{"formula": "silver magnesium aluminum telluride AgMg2AlTe4", "sg": "I-4", "xc": "r2SCAN+rVV10", "bulk modulus [GPa]": 44}